DFT results

1. Al2Si2O7 in Aea2: HSE06 hybrid DFT theoretical minimum direct band gap 6.35 eV
2. ZnV2O6 in C2/m, no. 12: r2SCAN meta-GGA theoretical minimum direct band gap 2.60 eV
3. La2Th in Immm, (130) surface: r2SCAN+rVV10 WF 2.97 eV
4. TiCuAg2 in Pmmn, (100) surface: r2SCAN meta-GGA WF 3.91 eV